DFT results

Compound & Space group & System & Functional & Remark & Result \\
\hline
rhombohedral ordered GaP0.2As0.8 & R3m & +1% biaxial strain in the (0001) plane & TPSS & - & electron effective mass m* 0.05 m₀ \\
HfSnO4 & I41md & at 15 GPa & DFT (LDA) & - & electron effective mass m* 0.36 m₀ \\
hexagonal NaInGeS4 & P63 & at 8 GPa & DFT (LDA) & - & calculated VBM–CBM gap 1.1 eV \\
rhombohedral lead calcium titanium oxide PbCaTi2O6 & R3m & -2% biaxial strain in the (0001) plane & DFT (PBEsol) & - & a 5.387 Å; c-axis length 13.86 Å; volumetric mass density 6.278 g/cc; average nearest-neighbour interatomic distance 1.983 Å; minimum distance from O to its nearest neighbors 1.856 Å; distance from O to its farthest first-shell neighbor 2.036 Å \\
hexagonal YNbSe2Te2 & P-6m2 & - & rSCAN & - & calculated VBM–CBM gap 0.0 eV \\
orthorhombic hafnium titanium vanadium oxide HfTi2VO8 & Pmmm & - & DFT (PBEsol) & - & spin polarization near the Fermi level 92.35 %; largest atomic spin magnetic moment 0.798 μB \\
rhombohedral sodium bismuth selenide NaBiSe2 & R3m & - & MACE-MPA-0 (machine-learned potential) & without LO-TO splitting & highest phonon wavenumber at q = 0 (without LO–TO splitting) 213 1/cm \\
LiMnPO4 & I-4 & - & DFT (PBE) & - & formation energy from the elements -2.1 eV per atom \\